First-principles data

SrSe3 (space group P-421m) | r2SCAN meta-GGA | n (E ⊥ c): 2.838 | refractive index for polarisation parallel to the c-axis: 2.816
W3MoSe6S2 (space group P3m1) | r2SCAN and r2SCAN+rVV10 | n (E ⊥ c): 3.821 | refractive index for polarisation parallel to the c-axis: 2.490
W2MoSe6 (space group P-6m2) | r2SCAN and r2SCAN+rVV10 | n (E ⊥ c): 3.803 | refractive index for polarisation parallel to the c-axis: 2.368
SrCaMgBi2 (space group Cmc21) | r2SCAN meta-GGA | index of refraction for a-polarized light: 3.269 | refractive index for light polarized along the b axis: 3.251 | refractive index for polarisation parallel to the c-axis: 3.281